{"formula": "Ga2AlSb3", "sg": "Pmm2", "case": "Ga-site Mg (Mg_Ga) (site 2 of 3), x_Mg = 25%", "xc": "r²SCAN+D3(BJ)+SOC", "theoretical HOMO-LUMO energy gap ΔEHL [eV]": 0.000}
{"formula": "HfZrAu2Ge4", "sg": "P4mm", "case": "neutral Zr monovacancy (V_Zr), periodic cell with 32 atoms", "xc": "DFT-r2SCAN", "mean outward relaxation of the nearest neighbours around the defect [angstrom]": -0.060, "max. displacement of host atoms [angstrom]": 0.079}
{"formula": "Fe4Al3Ge", "sg": "P4/mmm", "xc": "DFT-HSE06", "remark": "doubtful", "total spin magnetic moment of the cell [μB]": 7.296}
{"formula": "Ba2SrSb2", "sg": "P-3m1", "case": "Sb-site Bi (Bi_Sb), substitution level 1/12", "xc": "PET-MAD-S 1.6+D3(BJ) (machine-learned potential)", "energy of substitution [eV]": 0.3}
{"formula": "Mg8Zn2S8TeSe", "sg": "Cm", "xc": "DFT-PBEsol", "atomic volume [Å³/atom]": 23}
{"formula": "BaGaAl", "sg": "P3m1", "case": "neutral Ba interstitial, 54-atom cell", "xc": "DFT-PBEsol", "mean density of states in a window of roughly ±0.4 eV centred on EF [states/eV per atom]": 0.704}
{"formula": "B11 TiAg(101) surface", "sg": "P4/nmm", "case": "film 8.1 angstroms in thickness", "xc": "DFT (LDA)", "theoretical energy gap [eV]": 0.0}
{"formula": "Li3TiCo8Si4", "sg": "Pm-3m", "xc": "DFT-PBEsol", "remark": "doubtful", "mean density of states in a window of roughly ±0.4 eV centred on EF [states/eV per atom]": 0.368}
{"formula": "K2Li2HfSe4(010) surface", "sg": "C2/m", "case": "film 6.0 angstroms in thickness", "xc": "DFT-PBEsol", "E_surf [J/m²]": 0.6}
{"formula": "MnPd9Ga2", "sg": "P4/mmm", "case": "neutral Mn antisite on the Pd site (Mn_Pd) (site 2 of 4), relative to the pure elements, supercell of 48 atoms", "xc": "DFT-PBEsol", "remark": "not the ground state", "E_f [eV]": -0.1}
{"formula": "Ta3Nb5Co8", "sg": "Cm", "xc": "DFT-r2SCAN", "theoretical energy gap [eV]": 0.0}
{"formula": "Mg2Sc2Pd(110) surface", "sg": "I4/mmm", "case": "film 9.2 angstroms in thickness", "xc": "DFT-PBEsol", "work function Φ [eV]": 3.5}
{"formula": "CuCoCr4S8", "sg": "F-43m", "xc": "DFT-r2SCAN", "lattice parameter a [angstrom]": 9.898}
{"formula": "HfGeO4", "sg": "P4/nbm", "case": "(100) surface, 5.1 Å film", "xc": "DFT-PBEsol", "CBM depth below vacuum [eV]": 4.0}
{"formula": "Ti2InAl", "sg": "P4/mmm", "xc": "DFT-PBEsol", "bulk elastic modulus [GPa]": 114}
{"formula": "ZrIrCoZn", "sg": "F-43m", "case": "Mn substituting for Ir, 1 in 8", "xc": "r²SCAN+rVV10", "spin polarisation near the Fermi level [%]": -7.24, "largest on-site spin moment [μB]": 3.487}